Computed values

According to MACE-MPA-0+D3(BJ) (machine-learned potential), SnPtS2Se2 in Pm (remark: doubtful: it relaxed to a cell whose proportions differ from the given one's by over 8%) has a softest optical mode frequency at q = 0 (negative if unstable) of 43.68 1/cm.